Simulation summary

Calculations on BiOBr [#62] ((001) biaxial strain, ε<sub>∥</sub> = +2.25%, ε<sub>⊥</sub> = 0) with r2SCAN yield a m<sub>h</sub>* (harmonic average over directions) of 1.183 m_e, a strain energy of 6.055 meV atom⁻¹ and an average in-plane stress (σ<sub>xx</sub> + σ<sub>yy</sub>)/2 (tensile > 0) of 1.767 GPa.

With LDA, we obtain for TiNa<sub>4</sub>SiF<sub>12</sub> [#166] (remark: doubtful) a m<sub>h</sub>* (harmonic average over directions) of 3.339 m_e.

Calculations on Zr<sub>2</sub>O<sub>3</sub>S [#25] (under biaxial strain of -1% in the (001) plane) with PBE (remark: doubtful) yield a m<sub>h</sub>* (harmonic average over directions) of 1.324 m_e.

Calculations on Sn<sub>2</sub>Zn<sub>2</sub>GeO<sub>8</sub> [#12] with TPSS (remark: doubtful) yield a m<sub>h</sub>* (harmonic average over directions) of 1.974 m_e.

Calculations on Ga3AlO6 [Cm] (-0.5% biaxial strain in the (010) plane) with revPBE (remark: doubtful) yield a m<sub>h</sub>* (harmonic average over directions) of 3.215 m_e.

With PBEsol, we obtain for ZrHfS<sub>4</sub> [#10] (under biaxial strain of +2% in the (100) plane) a m<sub>h</sub>* (harmonic average over directions) of 0.649 m_e.

With LDA, we obtain for ZrGeO<sub>4</sub> [#31] a m<sub>h</sub>* (harmonic average over directions) of 1.782 m_e.

Calculations on SnGeO<sub>4</sub> [#30] with vdW-DF-cx (remark: doubtful) yield a m<sub>h</sub>* (harmonic average over directions) of 2.093 m_e.

With PBE+D3(BJ), we obtain for an ultrathin sheet of Bi<sub>2</sub>Te<sub>2</sub>Se (under an in-plane biaxial strain of +1%) a m<sub>h</sub>* (harmonic average over directions) of 0.539 m_e.

With PBE, we obtain for Li<sub>3</sub>NO<sub>4</sub> [#62] (remark: doubtful) a m<sub>h</sub>* (harmonic average over directions) of 4.308 m_e.

With PBE, we obtain for GeSi<sub>9</sub> [#160] (uniaxially strained by +2% along [1-100], zero transverse strain) a m<sub>h</sub>* (harmonic average over directions) of 0.199 m_e, a strain energy of 4.309 meV atom⁻¹ and a tension-positive uniaxial stress of 3.350 GPa.

Calculations on TiSi<sub>2</sub>C<sub>3</sub> [#156] with PBEsol (remark: doubtful) yield a m<sub>h</sub>* (harmonic average over directions) of 0.914 m_e.

Calculations on matlockite-type BaFCl [#129] (ε_[110] = +1%, uniaxial) with PBE yield a m<sub>h</sub>* (harmonic average over directions) of 1.695 m_e, a strain energy of 0.322 meV atom⁻¹ and a tension-positive uniaxial stress of 0.449 GPa.

With PBE, we obtain for Zn<sub>3</sub>CdSe<sub>4</sub> [#25] (under biaxial strain of +3.6% in the (100) plane) a m<sub>h</sub>* (harmonic average over directions) of 0.172 m_e and an average in-plane stress (σ<sub>xx</sub> + σ<sub>yy</sub>)/2 (tensile > 0) of 3.378 GPa.

Calculations on SnTiBa<sub>2</sub>O<sub>6</sub> [#123] (ε_[100] = +2%, uniaxial) with PBEsol yield a m<sub>h</sub>* (harmonic average over directions) of 1.067 m_e, a strain energy of 4.159 meV atom⁻¹ and a tension-positive uniaxial stress of 5.101 GPa.

With optB88-vdW, we obtain for K<sub>3</sub>Sb<sub>2</sub>Cl<sub>9</sub> [#150] (under biaxial strain of +1.5% in the (0001) plane) a m<sub>h</sub>* (harmonic average over directions) of 0.842 m_e.